Computed values

* Co [Fm-3m], free-standing 1 nm thick (111) film, 5 atomic layers: r²SCAN on rescaled PBEsol geometries (remark: a lower magnetic state may have been missed) density of states at the Fermi level 0.669 states/(eV atom)
* cubic Pt [Fm-3m], unsupported (100) film with a thickness of 1.76 nm, made, 9 monolayers: RPBE on rescaled PBEsol geometries density of states at the Fermi level 2.41 states/(eV atom)